Computed values

When the neutral arsenic vacancy (site 3 of 3) in InAl<sub>4</sub>P<sub>2</sub>As<sub>3</sub> in Cm (30-atom host supercell) is calculated with TASK, the maximum local spin moment is 0.104 μB. When NaLiMnIBr<sub>3</sub> in P1 is calculated with r2SCAN, the total magnetic moment per atom is 0.71 Bohr magnetons per atom. We ran SCAN+rVV10 on VMoB<sub>2</sub> in Pmc2<sub>1</sub> and found that its mean atomic volume is 9.6 Å^3/atom. We ran HISS+SOC on the (001) surface of TaIrO4 in C2/m (12.7 Å film) and found that its ionization potential is 5.46 eV. When MgZn<sub>3</sub>S<sub>2</sub>TeSe in Pm is calculated with WC, the m<sub>h</sub>* (harmonic average over directions) is 0.328 m_e and the mixing energy relative to MgZn<sub>3</sub>S<sub>2</sub>Te<sub>2</sub> and MgZn<sub>3</sub>S<sub>2</sub>Se<sub>2</sub> in the Pm structure is -11.50 meV/atom. When cobalt-site ruthenium in La<sub>3</sub>CoBi in R-3m (on 1 of 7 sublattice sites) is calculated with HSE06, the ΔE<sub>sub</sub> is -1.05 eV. When the (100) Sr<sub>2</sub>MgSb<sub>2</sub> surface in Cmc2<sub>1</sub> (4.7 Å slab) is calculated with HISS, the calculated energy gap is 1.11 eV. We ran AM05 on zirconium-site niobium (4-fold site) in Zr<sub>5</sub>Ni<sub>4</sub>Al in P4/m (on 1 of 15 sublattice sites) and found that its electronic density of states near the Fermi level (within about 0.4 eV) is 0.830 states/eV per atom.